{"compound": "Co-Al-Fe compound Co4Al3Fe", "space_group": "Im-3m, cubic", "method": "PBE", "lattice constant a [Å]": 5.696}
{"compound": "hafnium vanadium titanium oxide HfV2TiO8", "space_group": "Pm, monoclinic", "method": "MACE-MPA-0 (machine-learned potential)", "bulk modulus [GPa]": 77}
{"compound": "hexagonal close-packed Cd", "system": "Ag_Cd defect, 2.78% Ag doping, +2% biaxial strain in the (0001) plane", "method": "optB88-vdW", "density of states within about 0.4 eV of the Fermi level [states/eV per atom]": 0.343}
{"compound": "HfTiO4", "space_group": "P-421m", "system": "(100) surface, 9.4 Å film", "method": "PBE", "electron affinity [eV]": 4.61}